Calculated properties

formula  functional  bulk modulus K [GPa]
antiperovskite Co$_4$N  DFT-PBE  223